{"compound": "non-crystalline Al2O3 with 7.2 surface OH groups per square nanometer", "system": "reaction C2H6ClOSi* + H* → C2H7ClOSi at a full inhibitor layer of dichlorodimethylsilane (bound by SiMe2Cl2 + H* → SiC2H6Cl* + HCl; 3.6 per nm²), simulation cell cross-section 1.11 nm²", "method": "r2SCAN+rVV10", "remark": "this method missed its lab check on layers' densities and losses; one patch of a glass that a learned potential made; the slab has a lower form", "energy barrier [eV]": 0.69, "reaction energy before product desorption [eV]": 0.63, "reaction energy ΔE, products fully separated [eV]": 1.41, "energy of desorption of the volatile product [eV]": 0.78}
{"compound": "gas-phase dissociation Si(OMe)3(OCH2CF3) → Si(OMe)3 + OCH2CF3", "method": "PBE0-D3(BJ)//ωB97X-D3(BJ)", "remark": "not checked against measurements", "bond dissociation energy (BDE) at 0 K [eV]": 5.12}
{"compound": "antipolar Pbca phase of HfO2 with Sc and Ta substituted on 6.25% and 6.25% of the cation sites, respectively", "system": "fully relaxed, single Hf28Sc2Ta2O64 SQS", "method": "r2SCAN+rVV10", "remark": "not checked against measurements", "shortest axis of the pseudocubic unit cell [Å]": 4.979, "second-longest pseudocubic lattice parameter [Å]": 5.039, "longest pseudocubic lattice constant [Å]": 5.209}
{"compound": "Pd2Be", "space_group": "I4/mmm", "method": "RPBE", "remark": "not checked against measurements", "product of bulk resistivity and electron mean free path for current along a, with constant mean free path [×10⁻¹⁶ Ω m²]": 8.91, "ρ₀λ product along c (constant mean free path approximation) [×10⁻¹⁶ Ω m²]": 10.3, "product of bulk resistivity and electron mean free path, averaged over current directions, with constant mean free path [×10⁻¹⁶ Ω m²]": 9.34}
{"compound": "In-doped, O-deficient tetragonal ZrO2 (P42/nmc) with In on 6.25% of cation sites and compensating vacancies on 1.56% of O sites", "system": "0% biaxial strain relative to the polar phase's (001) plane, lowest-energy orientation for this phase, one Zr30In2O63 SQS cell", "method": "r2SCAN", "remark": "not checked against measurements", "direction-averaged optical permittivity": 5.00}
{"compound": "unsupported 8-cation-layer ZrO2 (112) slab cleaved from the tetragonal P42/nmc phase", "system": "hkl for a 3.6 × 3.6 × 5.2 Å cell, ε_biax = +3%, bare", "method": "r2SCAN+rVV10", "remark": "this method missed its lab check; it may have no barrier to the lower form; only metastable", "cation interlayer relaxation Δd_1,2 vs. bulk (counted from the surface inward, top and bottom averaged) [%]": -21.9, "cation interlayer relaxation Δd_2,3 vs. bulk (counted from the surface inward, top and bottom averaged) [%]": 11.1, "cation interlayer relaxation Δd_3,4 vs. bulk (counted from the surface inward, top and bottom averaged) [%]": -5.4, "cation interlayer relaxation Δd_4,5 vs. bulk (counted from the surface inward, top and bottom averaged) [%]": 1.5}
{"compound": "first saddle point on the reaction path for Al–N bond rupture by H2SO4 in water-solvated Al(OH)2(H2O)-NHAl(OH)2(H2O) (cluster model for AlN)", "system": "3 further explicit waters, etchant at 1 mol/L, its parts already together, a path on which the metal first binds the new group; at this point: Al-O forms and H transfer", "method": "ωB97M-V/SMD//B3LYP-D4", "Al-N WBO (bond to leaving group)": 0.47, "partial charge on the central Al from IAO population analysis [e]": 1.56, "partial charge on the leaving nitrogen from intrinsic atomic orbital analysis [e]": -1.06, "Wiberg bond order of the Al–O bond being formed": 0.11}
{"compound": "HfRuSb", "space_group": "F-43m", "system": "r2SCAN-optimized geometry", "method": "PBEsol + Boltzmann transport with a constant mean free path", "remark": "not checked against measurements", "transverse orbital magnetoresistance Δρ/ρ at Bλ = 100 T nm (averaged over three axes) [%]": 0.56, "transverse orbital magnetoresistance Δρ/ρ at Bλ = 1000 T nm (averaged over three axes) [%]": 21, "three-axis-averaged longitudinal orbital magnetoresistance at Bλ = 100 T·nm [%]": 0.42, "three-axis-averaged longitudinal orbital magnetoresistance at Bλ = 1000 T·nm [%]": 15}